Calculated properties

1. Sc$_{3}$AlN$_{4}$ (scandium aluminum nitride) [Cmmm, no. 65], +2% uniaxial strain along [001], other dimensions held: GGA-PBE energy relative to the unstrained cell 5.667 meV/atom, uniaxial stress, positive in tension 8.123 GPa
2. Pt3Te2, sheet, +1% biaxial strain in its plane: GGA-PBE energy relative to the unstrained cell 3.482 meV/atom, mean in-plane stress, positive in tension 1.949 N/m
3. Mo$_{3}$AlC$_{2}$ (molybdenum aluminum carbide) [P6$_{3}$/mmc, no. 194], +2.4% biaxial strain in the (0001) plane: PET-OMAD-S (machine-learned potential) energy relative to the unstrained cell 11.15 meV/atom, mean in-plane stress, positive in tension 5.917 GPa
4. willemite-II silicon nitride, -3% biaxial strain in the (111) plane: MACE-MPA-0 (machine-learned potential) energy relative to the unstrained cell 34.96 meV/atom, mean in-plane stress, positive in tension -19.85 GPa
5. Al2 C1 Te1 [R3m, no. 160], -3% uniaxial strain along [1-100]: SevenNet-l3i5 (machine-learned potential) energy relative to the unstrained cell 5.722 meV/atom, uniaxial stress, positive in tension -3.238 GPa
6. intermetallic Ta$_{3}$WMo$_{3}$ [R3m, no. 160], -2.25% biaxial strain in the (0001) plane: PET-OMat-S (machine-learned potential) energy relative to the unstrained cell 16.92 meV/atom, mean in-plane stress, positive in tension -7.381 GPa
7. Ge1 Si2 Sn1 [P$\bar{4}$m2, no. 115], -1.5% biaxial strain in the (001) plane: LDA energy relative to the unstrained cell 4.336 meV/atom, mean in-plane stress, positive in tension -1.959 GPa
8. FeSi-type cobalt monosilicide, +2% uniaxial strain along [001], other dimensions held: GGA-PBE energy relative to the unstrained cell 4.517 meV/atom, uniaxial stress, positive in tension 6.614 GPa
9. Lu4Ti3O12 [R-3], -3% biaxial strain in the (0001) plane, other dimensions held: r²SCAN energy relative to the unstrained cell 38.03 meV/atom, mean in-plane stress, positive in tension -18.58 GPa
10. intermetallic PtCu$_{5}$Sn$_{6}$ [C2/m, no. 12], +1% biaxial strain in the (001) plane: MACE-MPA-0 (machine-learned potential) energy relative to the unstrained cell 1.349 meV/atom, mean in-plane stress, positive in tension 1.084 GPa
11. Li$_{4}$CaN$_{2}$ (lithium calcium nitride) [I4$_{1}$/amd, no. 141], -1.2% biaxial strain in the (001) plane: PBE+D3(BJ) energy relative to the unstrained cell 1.825 meV/atom, mean in-plane stress, positive in tension -2.057 GPa
12. layered perovskite Li$_{2}$SrTa$_{2}$O$_{7}$ [I4/mmm, no. 139], +2.4% biaxial strain in the (001) plane: GGA-PBE energy relative to the unstrained cell 14.40 meV/atom, mean in-plane stress, positive in tension 7.688 GPa
13. zinc metasilicate [Ibam, no. 72], +0.75% uniaxial strain along [100]: PET-OMat-S (machine-learned potential) energy relative to the unstrained cell 0.114 meV/atom, uniaxial stress, positive in tension 0.350 GPa
14. Ga$_{3}$V$_{3}$N$_{8}$ (gallium vanadium nitride) [P$\bar{6}$, no. 174], +3% uniaxial strain along [0001]: MACE-MPA-0 (machine-learned potential) energy relative to the unstrained cell 6.396 meV/atom, uniaxial stress, positive in tension 5.104 GPa
15. YAgGe (yttrium silver germanide) [P$\bar{6}$2m, no. 189], -3% uniaxial strain along [11-20]: GGA-PBE energy relative to the unstrained cell 7.215 meV/atom, uniaxial stress, positive in tension -3.756 GPa
16. protoenstatite (magnesium metasilicate), -1.2% biaxial strain in the (001) plane: rigid-ion Morse (force field) energy relative to the unstrained cell 2.071 meV/atom, mean in-plane stress, positive in tension -2.545 GPa
17. w-indium nitride, -1.5% uniaxial strain along [0001]: PET-OMat-S (machine-learned potential) energy relative to the unstrained cell 1.905 meV/atom, uniaxial stress, positive in tension -2.472 GPa
18. Al2 As3 Ga1 In1 P1 [Pm, no. 6], +1.5% biaxial strain in the (001) plane, other dimensions held: MS2 energy relative to the unstrained cell 5.718 meV/atom, mean in-plane stress, positive in tension 2.537 GPa
19. Al2 As1 P1 [Pm, no. 6], +1.6% uniaxial strain along [010], other dimensions held: GFN1-xTB (tight binding) energy relative to the unstrained cell 1.991 meV/atom, uniaxial stress, positive in tension 1.824 GPa
20. MgCdSn2P4 [I-4], +3% biaxial strain in the (001) plane, other dimensions held: PET-OMat-S (machine-learned potential) energy relative to the unstrained cell 16.28 meV/atom, mean in-plane stress, positive in tension 3.137 GPa
21. CsRbCd$_{2}$F$_{6}$ (cesium rubidium cadmium fluoride) [Fm$\bar{3}$m, no. 225], -2% uniaxial strain along [111]: PET-OMat-S (machine-learned potential) energy relative to the unstrained cell 1.197 meV/atom, uniaxial stress, positive in tension -1.017 GPa
22. HfNiSi2 [Pmn21], +1% biaxial strain in the (001) plane: CHGNet 0.3.0 (machine-learned potential) energy relative to the unstrained cell 1.426 meV/atom, mean in-plane stress, positive in tension 1.394 GPa
23. C1 Ge1 Pb1 S1 [P3m1, no. 156], -0.5% biaxial strain in the (0001) plane: PBE+D3 energy relative to the unstrained cell 0.733 meV/atom, mean in-plane stress, positive in tension -1.159 GPa
24. α-cadmium orthotellurate, -1% biaxial strain in the (001) plane: GGA-PBEsol energy relative to the unstrained cell 1.632 meV/atom, mean in-plane stress, positive in tension -1.980 GPa
25. HfZrSnS$_{6}$ (hafnium zirconium tin sulfide) [P3m1, no. 156], +2.25% biaxial strain in the (0001) plane, other dimensions held: PET-OMat-S+D3(BJ) (machine-learned potential) energy relative to the unstrained cell 11.47 meV/atom, mean in-plane stress, positive in tension 3.490 GPa
26. CuSn$_{3}$O$_{4}$ (copper tin oxide) [P4mm, no. 99], +4.5% biaxial strain in the (100) plane: LDA (remark: doubtful) energy relative to the unstrained cell 13.94 meV/atom
27. Se3 Te1 W2, free-standing 2D crystal, +1% biaxial strain in its plane: MACE-MPA-0+D3(BJ) (machine-learned potential) energy relative to the unstrained cell 2.841 meV/atom, mean in-plane stress, positive in tension 1.388 N/m
28. Ag1 Cu1 In2 S2 Se2 [P$\bar{4}$, no. 81], +1.6% biaxial strain in the (100) plane, other dimensions held: GGA-PBE energy relative to the unstrained cell 3.937 meV/atom, mean in-plane stress, positive in tension 1.706 GPa
29. intermetallic Pt$_{3}$Cd$_{3}$Sn$_{2}$ [Pm, no. 6], -3% biaxial strain in the (001) plane: GGA-PBEsol (remark: doubtful) energy relative to the unstrained cell 10.90 meV/atom
30. C2 Hf1 Si1 [Cm, no. 8], +1.2% shear strain between [001] and [010]: PET-MAD-S 1.6 (machine-learned potential) energy relative to the unstrained cell 0.262 meV/atom, shear stress 0.489 GPa
31. Ge3 O8 Si1 [P2, no. 3], +1.5% shear strain between [001] and [010]: rigid-ion Morse (force field) energy relative to the unstrained cell 0.553 meV/atom, shear stress 1.299 GPa
32. intermetallic TaRu$_{2}$Al [P4/mmm, no. 123], +3.6% shear strain between [100] and [001]: PET-OMat-S (machine-learned potential) energy relative to the unstrained cell 6.268 meV/atom, shear stress 3.741 GPa